Simulation summary

With PBEsol ΔSCF on r²SCAN+rVV10 geometries, we obtain for a surface Ru atom (bonded to H, 6 Al and 4 Ru, and to Al of the adsorbate; 0.1 Å above the adsorbate-free surface's top heavy atom) beside intact adsorbed AlHMe2 on bare RuAl(110) surface (surface coverage 1.00 nm⁻²) (remark: its lab check passed, but had no case like this; partly dissociated, with a bond stretched by over 18%; at best metastable, as a reacted form is lower) a ruthenium 3d5/2 core-electron binding energy shift (ΔCEBE) from the same level in the substrate of 0.24 eV.